{"compound": "GaAs", "system": "As vacancy defect neighboring a C atom occupying an As lattice site, charge +1, spin 1/2, about Cs symmetry, nucleus: Ga with 1 C at 1.98 Å and 2 As at 2.46 Å, 4.74 Å from the atom with the most spin", "method": "DD-PBE0 on HSE06 geometries", "remark": "this charge is never the stable one; the isotropic part lacks core polarization", "gallium-69 contact hyperfine constant [MHz]": 30.4, "axial hyperfine coupling constant b of ⁶⁹Ga (with A∥ = a + 2b) [MHz]": 3.98}
{"compound": "GaN", "system": "Mo atom occupying a Ga lattice site, charge +1, spin 1, about C3v symmetry, nucleus: Ga with 4 N at 1.93 to 1.99 Å, 3.17 Å from the atom with the most spin, mean of 3 alike", "method": "r²SCAN on HSE06 geometries", "remark": "the isotropic part lacks core polarization; in a test radical the isotropic part was over 25% off the all-electron value", "gallium-69 contact hyperfine constant [MHz]": 58.9, "axial hyperfine coupling constant b of ⁶⁹Ga (with A∥ = a + 2b) [MHz]": 2.71}
{"compound": "monoclinic Ga₂O₃", "system": "Ti atom occupying a Ga lattice site, charge 0, spin 1/2, on the Ga site with 6 O at a mean 2.00 Å, about Cs symmetry, nucleus: Ga with 4 O at 1.83 to 1.87 Å, 3.32 Å from the atom with the most spin", "method": "DD-PBE0 on HSE06 geometries", "remark": "the isotropic part lacks core polarization", "gallium-69 contact hyperfine constant [MHz]": 4.10, "axial hyperfine coupling constant b of ⁶⁹Ga (with A∥ = a + 2b) [MHz]": 0.58}
{"compound": "InGaZnO₄", "space_group": "P2/m, monoclinic", "system": "Rh atom occupying a Ga lattice site, Ga and Zn ordered in rows, charge 0, spin 1, about Cs symmetry, nucleus: Ga with 5 O at 1.87 to 2.19 Å, 3.35 Å from the atom with the most spin, mean of 2 alike", "method": "PBEsol on HSE06 geometries", "remark": "the isotropic part lacks core polarization", "gallium-69 contact hyperfine constant [MHz]": 31.0, "axial hyperfine coupling constant b of ⁶⁹Ga (with A∥ = a + 2b) [MHz]": 2.02}
{"compound": "monoclinic ZrO2", "space_group": "P21/c", "system": "C on O's site next to Ga on Zr's site, charge +2, spin 1/2, on the O site with 3 Zr at a mean 2.09 Å, about C1 symmetry, nucleus: Ga with 1 C at 1.90 Å and 4 O at 1.93 to 2.04 Å, part of the defect, 1.9 Å from the atom with the most spin", "method": "HSE06", "remark": "the isotropic part lacks core polarization", "gallium-69 contact hyperfine constant [MHz]": 307, "axial hyperfine coupling constant b of ⁶⁹Ga (with A∥ = a + 2b) [MHz]": 15.1}
{"compound": "GaP", "system": "Zn atom occupying a Ga lattice site neighboring a Mg atom occupying a Ga lattice site, charge -1, spin 1/2, about Cs symmetry, nucleus: Ga with 4 P at 2.32 to 2.37 Å, 2.32 Å from the atom with the most spin, mean of 2 alike", "method": "HSE06", "remark": "probably depends on the cell's size; the isotropic part lacks core polarization", "gallium-69 contact hyperfine constant [MHz]": -45.6, "axial hyperfine coupling constant b of ⁶⁹Ga (with A∥ = a + 2b) [MHz]": -1.06}
{"compound": "MgO", "space_group": "Fm-3m", "system": "Ga on Mg's site next to Na on Mg's site, charge -1, spin 1/2, about C2v symmetry, nucleus: Ga with 6 O at 2.08 to 2.29 Å, part of the defect and with the most spin", "method": "PBEsol on HSE06 geometries", "remark": "this charge is never the stable one; the isotropic part lacks core polarization", "gallium-69 contact hyperfine constant [MHz]": 6438, "axial hyperfine coupling constant b of ⁶⁹Ga (with A∥ = a + 2b) [MHz]": 3.85}
{"compound": "Si", "system": "substitutional Ga neighboring substitutional Au, charge 0, spin 1, about C3v symmetry, nucleus: Ga with 3 Si at 2.39 Å and 1 Au at 2.66 Å, part of the defect, 2.66 Å from the atom with the most spin", "method": "DD-PBE0 on HSE06 geometries", "remark": "the ground state is unsure; the isotropic part lacks core polarization", "gallium-69 contact hyperfine constant [MHz]": -21.8, "axial hyperfine coupling constant b of ⁶⁹Ga (with A∥ = a + 2b) [MHz]": -2.02}